{"compound": "SnGe", "space_group": "P63mc", "method": "DFT-PBE", "G_VRH [GPa]": 29.32, "E_Hill [GPa]": 72.53, "elastic stiffness c11 [GPa]": 89.10, "elastic stiffness c12 [GPa]": 29.50, "elastic stiffness c13 [GPa]": 18.18, "elastic stiffness c33 [GPa]": 103.8}
{"compound": "matlockite-type SrFBr", "space_group": "P4/nmm", "system": "+5.4% shear strain between [001] and [110]", "method": "GW (G0W0@PBE)", "theoretical E_g (direct) [eV]": 7.580}
{"compound": "Cs4CdNi3F12", "space_group": "R-3m", "method": "PBEsol+U", "theoretical energy gap [eV]": 4.32}
{"compound": "Ba4Ti3O10", "space_group": "Cmce", "system": "ε_[010] = -2.25%, uniaxial", "method": "SevenNet-l3i5 (machine-learned potential)", "cell volume per atom [Å^3/atom]": 14.2}
{"compound": "Ga3YN4", "space_group": "Cm", "method": "DFT-PBEsol", "conduction-band effective mass [m₀]": 0.16}
{"compound": "NaZnO4", "space_group": "P2/m", "system": "ε_[010] = +1.5%, uniaxial", "method": "PBE+D3(BJ)", "N(E) within ~0.2 eV of E_F [states/eV per atom]": 0.778}
{"compound": "HfZr3Se8", "space_group": "P-3m1", "method": "optB88-vdW", "theoretical energy gap [eV]": 0.36}
{"compound": "PtZrTaNbS8", "space_group": "P2/m", "method": "PET-MAD-S 1.6 (machine-learned potential)", "remark": "doubtful: it includes the strain energy of another functional's geometry", "ΔE_f [eV atom⁻¹]": -1.10}
{"compound": "RbAgS", "space_group": "P4/nmm", "system": "on the lattice of RbNaS", "method": "PBEsol+D3(BJ)", "directionally averaged hole effective mass (harmonic mean) [m₀]": 0.911}
{"compound": "In2B2P3As", "space_group": "Pmm2", "system": "(100)-plane biaxial strain: +1.5%, cell clamped out of plane", "method": "PET-OMat-S (machine-learned potential)", "strain energy per atom [meV/atom]": 4.940, "average in-plane stress (σ_xx + σ_yy)/2 (tensile > 0) [GPa]": 2.680}
{"compound": "Cu3S4", "space_group": "Fd-3m", "method": "MACE-MPA-0 (machine-learned potential)", "cell volume per atom [Å^3/atom]": 16.7}
{"compound": "PbSi2C2Sn", "space_group": "Imm2", "method": "DFT-PBEsol", "N(E) within ~0.2 eV of E_F [states/eV per atom]": 0.193}
{"compound": "TiAl3O6", "space_group": "R3", "system": "+2.25% biaxial strain in the (0001) plane, other dimensions held", "method": "rev-vdW-DF2", "magnetic moment [μ_B/atom]": 0.10}
{"compound": "In2AlSb3", "space_group": "C222", "method": "DFT-r2SCAN", "theoretical energy gap [eV]": 0.63}
{"compound": "InGa2Sb3", "space_group": "Imm2", "method": "DFT (LDA)", "bulk modulus B_0 [GPa]": 52}
{"compound": "Gd2SiMoO8", "space_group": "I-4", "method": "DFT-PBEsol", "ΔE_f [eV atom⁻¹]": -3.00}